Calculated properties

Q: What does DFT (r2SCAN) give for Cs2NaBiI6 (Fm-3m) (+1.5% biaxial strain in the (111) plane)?
A: The volume is 48.0 Å³/atom.